[GFN1-xTB (tight binding)] orthorhombic InGa₂PAs₂ in Imm2, orthorhombic: Debye temperature from elastic constants = 277.7 K
[DFT (PBEsol)] tetragonal BaSrW₂O₈ in I-4, tetragonal: Debye temperature from elastic constants = 279.7 K
[DFT (PBEsol)] rhombohedral MgZnSe₂ in R3m, rhombohedral: Debye temperature from elastic constants = 250.4 K
[MACE-MPA-0 (machine-learned potential)] cubic Ca₃MnO₄ in Pm-3m, cubic: Debye temperature from elastic constants = 631.7 K
[r2SCAN+D3(BJ)-ATM] tetragonal LiAuO in I4/mmm, tetragonal: Debye temperature from elastic constants = 240.0 K
[MACE-MPA-0 (machine-learned potential)] Ruddlesden–Popper Ba₃Sn₂O₇: Debye temperature from elastic constants = 400.0 K
[CHGNet 0.3.0 (machine-learned potential)] GaVO4 in Cmmm: Debye temperature from elastic constants = 549.1 K
[DFT (PBEsol)] BaSrH4 in P4/mmm: Debye temperature from elastic constants = 309.2 K
[revPBE] wurtzite aluminium antimonide in P6₃mc, hexagonal: Debye temperature from elastic constants = 279.9 K [experiment: AlSb (F-43m): Debye temperature 292 K]
[MEAM (force field)] CoCu in R-3m: Debye temperature from elastic constants = 408.9 K
[DFT (PBEsol)] 4H diamond (carbon) in P6₃/mmc, hexagonal: Debye temperature from elastic constants = 2234 K [experiment: C (diamond, Fd-3m): Debye temperature 1860 K]
[GFN1-xTB (tight binding)] Ga6AlP2As5 in Cm: Debye temperature from elastic constants = 299.9 K